Simulation summary

formula & symmetry & system & method & remark & work function [eV] \\
\hline
Hf₅CN₄ (110) surface & I4/mmm & 9.0 Å slab & N12 & - & 2.02 \\
NbMo₂Pt (110) surface & Ama2 & 4.1 Å slab & r2SCAN & - & 4.33 \\
Mg3La3IrPd2 & P-62m & (10-10) surface, 6.5 Å film & PBEsol & - & 2.96 \\
RuAgCu2 & P3m1 & (11-20) surface, 8.0 Å film & LDA & doubtful & 4.51 \\